formula & space group & case & theory & remark & result \\
\hline
single As vacancy near where HfO2 meets the In-terminated (001) face of InAs & - & 1.9 Å into the InAs from interface 1, the upper cation-terminated (001) face of InAs against HfO2, at a site bonded to 4 In & HSE06 hybrid DFT & one site in one model; one charge is only metastable; includes a wider rearrangement of the stack; not converged with the cell's size; this method missed its lab check; includes rebonding & defect transition level above the valence band of InAs for charge -4 → -3, without lattice relaxation after the transition 1.34 eV; Franck-Condon relaxation energy in charge state -3 after the vertical transition from -4 0.54 eV; configuration coordinate displacement ΔQ for the -3/-4 transition 22.4 amu^½ Å \\
α-cristobalite SiO2(101) with 4.9 single silanols per nm² & - & etch step (*O)SiCl3 + HCl(g) + H2O(g) → *OH + H2O(g) + SiCl4(g) (HCl breaking the last Si-O back bond, with H2O as the proton's relay; once the site has reacted with 2 HCl), 1.63 nm² cell & RPBE//r²SCAN+rVV10 & r2SCAN+rVV10 missed its lab check on barriers; a higher saddle may lie on the way; a proton is already shared or passed in the adsorbed state; other bonds change too; the saddle covers only a later part of the step; the saddle covers only part of the step & Ea (from the adsorbed state) 2.36 eV; overall activation energy (maximum energy rise from any state to any later state, desorption included) 2.36 eV \\
decomposition of surface-bound (CH3)3CNH2 to surface-bound CH3C(CH2)(CH3)NH2 and H on Ru(0001) with 11.8 coadsorbed F atoms per nm² & - & 1.02 nm² cell & r²SCAN+rVV10//rev-vdW-DF2 & the same calculation in rev-vdW-DF2 missed its lab check on clean surfaces' barriers; the barrier may be too high, as the path starts above the reactants' lowest state & activation energy from the adsorbed reactant 1.23 eV; change in transition-state energy from the clean surface, with both energies relative to the gas 0.29 eV \\
Ca adatom on porous free-standing graphene lacking one six-atom ring, the 6 dangling-bond edge atoms each capped by one F & - & - & RPBE on r²SCAN+rVV10 geometries & the same calculation in r2SCAN+rVV10 missed its lab check; a lower state that displaces an atom of the sheet isn't counted & binding strength at the deepest site, measured from the isolated atom (positive if bound) 1.00 eV; ΔE_min (ref. adatom on pristine sheet) -0.64 eV \\
ZrHfO4 & P-1 & gallium replacing hafnium, an ordered alloy & DD-RSH-CAM & this method missed its lab check & (1+/1−) charge transition level above the VBM 1.87 eV; (1+/1−) charge transition level below the CBM 4.66 eV \\
AlN & - & cobalt replacing aluminum, charge -1, spin 3/2, about C3v symmetry, nucleus: Al with 4 N at 1.84 to 1.91 Å, 3.06 Å from the atom with the most spin, mean of 3 alike & PBEsol on HSE06 geometries & - & quadrupole coupling constant CQ(²⁷Al) -4.51 MHz; Voronoi atomic spin population ρ 0.006 electrons \\
baddeleyite-type HfO2 & - & complex of calcium replacing hafnium and silicon replacing hafnium, charge -1, spin 1/2, about C1 symmetry, nucleus: Ca with 7 O at 2.19 to 2.78 Å, part of the defect, 2.78 Å from the atom with the most spin & r²SCAN on HSE06 geometries & this charge is never the stable one; the isotropic part lacks core polarization & ⁴³Ca Fermi-contact hyperfine constant -1.71 MHz; anisotropic ⁴³Ca hyperfine constant b (A∥ = a + 2b) -0.48 MHz \\
Ir(111) clean surface & - & reaction CCTBA → CO* + C11H10Co2O5* (dissociative adsorption), 1.02 nm² cell & r²SCAN+rVV10 & not checked against measurements & pre-reaction adsorption energy, negative when bound -0.89 eV; reaction energy with the separated reactants as the zero of energy, to the product -3.55 eV \\